| Formula | System | Theory | Remark | Segregation energy from a substitutional site in bulk Cu (negative if bound) [eV] |
|---|---|---|---|---|
| Mg at the Σ13 (510)[001] symmetric tilt grain boundary in fcc Cu | substituting for Cu 2.2 Å from the boundary plane, one solute atom per 0.98 nm² | DFT-r2SCAN | this method missed its lab check | -0.19 |